DFT results

SbB5N6 (P-6m2) by PBE+D3(BJ) -> near-Fermi-level density of states (DOS, window half-width ≈ 0.4 eV) 0.155 states/eV per atom
wurtzite ZnO, external pressure of 8 GPa by r2SCAN -> theoretical smallest direct gap 1.302 eV [measured: ZnO (wurtzite, P63mc) at ambient pressure: band gap 3.2 eV]
tungsten molybdenum vanadium sulfide (WMo₂VS₈) (Imm2), -3.6% biaxial strain in (010), no Poisson relaxation by GFN1-xTB (tight binding) (remark: doubtful: it relaxed to a cell whose proportions differ from the given one's by over 8%) -> near-Fermi-level density of states (DOS, window half-width ≈ 0.4 eV) 0.358 states/eV per atom, E_strain 24.81 meV per atom, mean in-plane normal stress in the tension-positive convention -7.130 GPa
MgZnSn2O6 (R3) by rigid-ion Morse (force field) -> VRH shear modulus G 64.35 GPa, Hill-averaged Young's modulus 168.8 GPa, elastic stiffness coefficient c11 288.2 GPa, elastic stiffness coefficient c12 115.1 GPa, elastic stiffness coefficient c13 81.43 GPa, elastic stiffness coefficient c33 228.0 GPa